Computed values

CuAu-I ordered In₀.₅Ga₀.₅As (P-4m2, No. 115), sulfur-vacancy pair (S(As)–V(In)), In and Ga in alternate (001) planes (the real alloy is mostly random), charge -2, Cs symmetry, local vibrational mode: the only one | r²SCAN (remark: may lie within the host's longitudinal optical band) | share of the mode's kinetic energy (on the defect's S): 0.72 | share of the mode's kinetic energy (on a Ga 2.41 Å from the defect's S, the higher in share of 2 such): 0.05 | share of the mode's kinetic energy (on a Ga 2.41 Å from the defect's S, the lower in share of 2 such): 0.05 | share of the mode's kinetic energy (on an In 2.58 Å from the defect's S): 0.04 | angle of the motion from the c axis (for the defect's S): 32 degrees
4H-SiC (P63mc), Mg on Si's site next to interstitial F, 4H polytype, charge +1, C1 but nearly Cs symmetry, local vibrational mode: the 4th highest of 5, in a phonon gap | r²SCAN (remark: the ground state's spin is unsure) | share of the mode's kinetic energy (on a C 1.46 Å from the defect's F): 0.29 | share of the mode's kinetic energy (on the defect's Mg): 0.23 | share of the mode's kinetic energy (on the defect's F): 0.06 | share of the mode's kinetic energy (on a C 2.11 Å from the defect's Mg): 0.06 | share of the mode's kinetic energy (on a C 2.13 Å from the defect's Mg): 0.05 | share of the mode's kinetic energy (on a Si 2.54 Å from the defect's Mg): 0.03
c-In₂O₃, nitrogen-tin pair (N(O)–Sn(In)), charge 0, C1 symmetry, local vibrational mode: the only one | r²SCAN | share of the mode's kinetic energy (on the defect's N): 0.83 | angle of the motion from a ⟨110⟩ direction (for the defect's N): 10 degrees
hexagonal La2O3 (P-3m1), Al on La's site next to Ge on La's site, charge -3, at a 4-fold site of O, C1 symmetry, local vibrational mode: the highest of 4, mainly a stretch of O-Al | r²SCAN | share of the mode's kinetic energy (on an O 1.75 Å from the defect's Al): 0.55 | share of the mode's kinetic energy (on the defect's Al): 0.41 | angle of the motion from the c axis (for the defect's Al): 64 degrees